crystal; space group; system; method; remark; result
rhombohedral ZrTi2Se6; R-3, rhombohedral; under biaxial strain of +3% in the (0001) plane; GFN1-xTB (tight binding); doubtful: it relaxed to a cell whose proportions differ from the given one's by over 8%; computed VBM–CBM gap 0.00 eV
tetragonal CdBiO2I; I4mm, tetragonal; -; r2SCAN; -; ΔH_f -1.17 eV/atom